DFT results

PBE+D3 run on Cd2HgZnS4 (space group P3m1) finished: calculated E_gap = 0.73 eV
DFT-LDA run on calcio-olivine (Ca2SiO4), (100)-plane biaxial strain: -1% finished: calculated E_gap = 4.09 eV
HSE run on Cu2InAlO4 (space group P2/m, monoclinic), (001)-plane biaxial strain: -2.4% finished: calculated E_gap = 2.44 eV
GFN1-xTB (tight binding) run on Si5CGe4 (space group R3m, rhombohedral) finished: calculated E_gap = 0.00 eV
GGA-PBEsol run on ordered Al0.5In0.5N (space group P4/mmm, tetragonal) finished: calculated E_gap = 1.25 eV [measured: Al0.5In0.5N (alloy, wurtzite, P63mc): optical gap 2.56 eV (film, sputtered on sapphire, degenerate n-type 10^20-10^21 cm-3, Burstein-Moss shifted)]
HSE03 run on hexagonal Na3Sb finished: calculated E_gap = 0.91 eV [measured: band gap 1.1 eV (hexagonal, n-type photocathode)]
HSE06@PBE run on CdZnCl4, sheet, +2% biaxial strain in its plane finished: calculated E_gap = 5.29 eV
r²SCAN+rVV10 run on ordered InP0.5As0.5 (space group Pmn21, orthorhombic), uniaxial [100] strain of +1%, laterally clamped finished: calculated E_gap = 0.29 eV